Computed values

We ran transition-state theory with Eckart tunneling on ωB97M-V//ωB97X-D3(BJ) on the gas-phase ligand exchange Ru(Et)Cp(CO)2 + GeH$_4$ = RuHCp(CO)2 + GeH$_3$CH$_2$CH$_3$ (remark: not checked against measurements; part of the path wasn't followed, so the barrier may be higher) and found that its log10(k$_∞$/k$_{coll}$) at 100 °C is -31.7, its log10(k$_∞$/k$_{coll}$) at 200 °C is -25.8, its log10(k$_∞$/k$_{coll}$) at 300 °C is -22.0 and its log10(k$_∞$/k$_{coll}$) at 400 °C is -19.3. We ran transition-state theory with Eckart tunneling on ωB97M-V//ωB97X-D3(BJ) on the gas-phase abstraction Rh(EtCp)(cod) + CH3 → Rh(cyclo[C(CHCH3)CHCHCHCH])(cod) + CH4 (cod: 1,5-cyclooctadiene) (remark: not checked against measurements) and found that its log10(k$_∞$/k$_{coll}$) at 100 °C is -9.2, its log10(k$_∞$/k$_{coll}$) at 200 °C is -8.3, its log10(k$_∞$/k$_{coll}$) at 300 °C is -7.6 and its log10(k$_∞$/k$_{coll}$) at 400 °C is -7.1.